Calculated properties

1. vacant Si site near the boundary between Al2O3 and a Si(001) substrate, 3.0 Å into the Si from interface 2, the lower (001) face of Si against Al2O3, at a site bonded to 4 Si, Fermi level at the VBM of Si, against Si: HISS (remark: one site in one model; not checked against measurements) formation energy (q = +2) 4.65 eV, formation energy (q = -1) 5.62 eV
2. SiH3SiHSiH3 adsorbed on Si-terminated C54-TiSi2(111) precovered with 3.9 (Cp) per nm², 1.82 nm² cell: rev-vdW-DF2 (remark: this method missed its lab check on clean surfaces; the layer rearranges into a higher form than its reference, and a lower one may exist; the layer has a lower arrangement that the search missed) ΔE_f [SiH4(g)/H2(g) reference] 0.69 eV
3. CF3C(O)CHC(CF)O adsorbed on Al/Cu-terminated η2-CuAl(001) (axes b < c < a): rev-vdW-DF2 (remark: this method missed its lab check) formation energy relative to H2O(g), CH4(g), HF(g) and H2(g) 6.86 eV
4. interstitial Zn near the a-Al2O3/a-InGa3Zn2O8 interface, 5.8 Å into the amorphous InGa3Zn2O8 from interface 1, bonded to 3 O at charge +2, Fermi level at the VBM of amorphous InGa3Zn2O8, against hcp Zn: HSE06 (remark: one site in one model; a hybrid's energy for a metal is a doubtful reference; not checked against measurements) formation energy (q = +2) -5.21 eV